Crystal	Symmetry	System	Functional	Remark	Total energy per atom referenced to zero strain [meV atom⁻¹]	Mean in-plane stress σ<sub>∥</sub> (positive = tensile) [GPa]
Fe<sub>7</sub>Ni	Im-3m	biaxially strained by +1.6% in the (111) plane	EAM (force field)	-	7.537	6.370
TiNiGe<sub>2</sub>	Pmn2<sub>1</sub>	biaxially strained by -1.5% in the (001) plane	SevenNet-l3i5 (machine-learned potential)	doubtful: it relaxed to a cell whose proportions differ from the given one's by over 8%	4.052	-2.899